Computed values

ωB97X-D3(BJ) predicts that gaseous WO2(NEt2)2⁻ (doublet, anion of: bis(diethylamido)dioxotungsten) has a Hirshfeld charge on the W atom of 0.61 e, a Hirshfeld charge on each O atom of -0.48 e, a least positive Hirshfeld charge on one diethylamido ligand of -0.34 e, a most positive Hirshfeld charge on one diethylamido ligand of -0.31 e, a Hirshfeld spin population on the W atom of 0.75 and a Hirshfeld spin population on each O atom of 0.03.